First-principles data

At the HSE06@PBE level, Ga3In2P2As3 in Cm (biaxially strained by +1.5% in the (010) plane, cell otherwise fixed) shows a calculated band gap of 0.92 eV.

According to PBE, GaInPAs in Pmm2 has an enthalpy of formation of -0.28 eV atom⁻¹.

At the rVV10 level, a sheet of BaSb2Te4 shows a valence band maximum below the vacuum level of 5.54 eV.

According to PBEsol, Ni4Pt2RuCo in Pmmm has a net spin moment of 0.31 μB per atom.

According to PBE+U, VSr3O4F in I4/mcm has a mean atomic volume of 15.3 Å3/atom.

According to PBEsol, HfTi2CN2 in Imm2 (uniaxial [100] strain of +1%) has a cell length a of 3.111 angstrom, a unit-cell parameter b of 4.327 angstrom, a unit cell dimension c of 9.222 angstrom, a density ρ of 8.407 g/cc, an average nearest-neighbour interatomic distance of 2.140 angstrom and a shortest Ti nearest-neighbour distance of 2.120 angstrom.

At the PBEsol level, MnTiSr2O6 in P4/mmm (uniaxial ε_[110] = +2.4%, ε⊥ = 0) (remark: not the ground state) shows an average nearest-neighbour interatomic distance of 2.071 angstrom, a shortest Ti nearest-neighbour distance of 1.948 angstrom and a longest center-to-vertex distance in the Ti coordination polyhedron of 1.954 angstrom.

According to PBEsol, B2 HfCo in Pm-3m (remark: not the ground state) has a DOS near EF (about ±0.2 eV) of 1.082 states/eV per atom, a ⟨vF⟩ of 3.855 10⁵ m/s, a spin polarisation near the Fermi level of -13.82 %, a maximum site-projected spin moment of 0.467 Bohr magnetons, an intraband plasma frequency ωp (isotropic average) of 5.936 eV and a product of resistivity and electron mean free path, averaged over directions of 6.285 10⁻¹⁶ Ω m².